Computed values

| Crystal | Symmetry | Theory | Calculated energy band gap [eV] |
|---|---|---|---|
| rhombohedral TiSnS2 | R-3m, #166 | DFT (r2SCAN) | 0.00 |
| Sr2PdZn4Ge3 | P-4m2 | hybrid DFT (HSE06) | 0.00 |
| orthorhombic La2Y3Ag3 | Immm, #71 | DFT (r2SCAN) | 0.00 |
| monoclinic SrY2PtO6 | P21/c, #14 | hybrid DFT (HSE06) | 3.82 |
| trigonal CaCrTeO6 | P-31c, #163 | hybrid DFT (HSE06) | 2.82 |
| trigonal SrCaVF6 | P-31c, #163 | hybrid DFT (HSE06) | 3.41 |
| rhombohedral TlBS2 | R-3m, #166 | hybrid DFT (HSE06) | 2.48 |
| triclinic C30H38S12 | P-1, #2 | hybrid DFT (HSE06) | 2.35 |
| MnCl4 | P2/c | hybrid DFT (HSE06) | 1.61 |
| KCuBr2 | Cmcm | r2SCAN+rVV10 | 1.85 |
| cubic FePt6Cu | Fm-3m, #225 | DFT (r2SCAN) | 0.00 |
| orthorhombic V6WAl | Amm2, #38 | DFT (r2SCAN) | 0.00 |
| Ca2Ir2Zn3In | Cm | DFT (r2SCAN) | 0.00 |
| tetragonal ordered Hf0.5Ti0.5C | P4/mmm, #123 | hybrid DFT (HSE06) | 0.00 |
| CaMg6ZnO8 | P4/mmm | hybrid DFT (HSE06) | 4.80 |
| trigonal YbCd(OH)2Cl2 | P3m1, #156 | hybrid DFT (HSE06) | 0.24 |